## monoclinic AuSnAs in C2, (100) surface plane, slab thickness = 10.0 Å
r2SCAN meta-GGA results
mean NN distance: 2.547 Å
geometric slab thickness excluding atomic radii: 8.141 Å
shortest interatomic distance d_min: 2.462 Å

## tetragonal RhPdAs in P4/nmm, (100) surface plane, slab thickness = 5.8 Å
r2SCAN meta-GGA results
WF: 4.71 eV